DFT results

We ran r²SCAN on substitutional platinum on the boron site (PtB) in hexagonal titanium diboride (TiB₂) (P6/mmm) (remark: not checked against measurements; may not be converged with the cell's size) and found that its dissolution energy of Pt with elemental bulk Pt and B as reference states is 5.49 eV.

When S trapped at a vacancy of Mo in Mo3Si (Pm-3n) (S next to 6 Mo and 3 Si, including the vacancy's formation, S taken from S2 gas, removed Mo referred to the pure element) is calculated with r2SCAN+rVV10 on rescaled r2SCAN geometries (remark: not checked against measurements), the solution energy without ZPE correction is 1.37 eV and the solution energy E_sol with r²SCAN ZPE is 1.40 eV.

When substitutional iridium on the carbon site (IrC) in cubic niobium(IV) carbide (NbC) (Fm-3m) is calculated with r²SCAN (remark: not checked against measurements), the solution energy of Ir relative to bulk Ir and diamond is 4.21 eV.

When Fe on N's site in Ta4N5 (I4/m) (the lowest of the inequivalent sites, rich limits set by the pure elements or spontaneous vacancies, ignoring other compounds) is calculated with r²SCAN (remark: not checked against measurements), the Fe impurity formation energy in the Ta-rich limit, referenced to bulk Fe is 1.13 eV and the Fe impurity formation energy in the N-rich limit, referenced to bulk Fe is 2.69 eV.

We ran optB86b-vdW on r2SCAN geometries on an interstitial osmium atom (Osᵢ) in orthorhombic nickel monosilicide (NiSi) (Pnma) (remark: not checked against measurements; it pushes an atom of Ni off its site) and found that its dissolution energy of Os, referenced to bulk Os is 1.17 eV.

When Cd on Ti's site in TiSi2 (Cmcm) is calculated with r²SCAN (remark: not checked against measurements), the dissolution energy of Cd with elemental bulk Cd and Ti as reference states is 5.43 eV.

When one extra Sn atom in organosilicate glass (SiCOH) with a 1:1 methyl:Si ratio (charge state +2, E_F at midgap, averaged over the lowest-energy site of each cell) is calculated with r²SCAN (remark: not checked against measurements; the glass is a bond-switching model), the dissolution energy relative to bulk Sn is 4.22 eV and the solution energy relative to a free Sn atom is 1.09 eV.

When a substitutional iron impurity (FeTi) in hexagonal titanium (Ti) (P6₃/mmc) is calculated with optB86b-vdW on r2SCAN geometries (remark: not checked against measurements), the dissolution energy of Fe, referenced to bulk Fe is 0.44 eV.

We ran r2SCAN on r2SCAN+rVV10 geometries on one HF molecule in amorphous GeS2 (at one cell's lowest site, centred 3.19 Å from the nearest atom of the undisturbed glass, closest contact H to S 2.21 Å) (remark: not checked against measurements; a learned potential made the glass) and found that its insertion energy (from the gas phase, negative when bound) is -0.36 eV.

We ran r2SCAN+rVV10 on one HCl molecule in GeSe₂ glass (most stable location in one simulation box, center-to-nearest-atom distance in undisturbed glass: 3.51 Å, shortest contact: H···Se 2.40 Å) (remark: not checked against measurements; a learned potential made the glass) and found that its insertion energy (from the gas phase, negative when bound) is -0.47 eV and its ZPE term in the dissolution energy is 0.04 eV.

We ran RPBE on rescaled r2SCAN geometries on the bound P–vacancy pair, with the vacancy on the Co site, in cubic cobalt disilicide (CoSi₂) (Fm-3m) (P coordinated by 8 Si, vacancy formation energy included, P from PH₃ releasing H₂, removed Co referenced to elemental Co) (remark: not checked against measurements) and found that its solution energy without ZPE correction is 1.71 eV and its solution energy E_sol with r²SCAN ZPE is 1.53 eV.

When substitutional bismuth on the nickel site (BiNi) in trigonal Al₃Ni₂ (P-3m1) is calculated with RPBE on r2SCAN geometries (remark: not checked against measurements), the dissolution energy of Bi with elemental bulk Bi and Ni as reference states is 4.46 eV.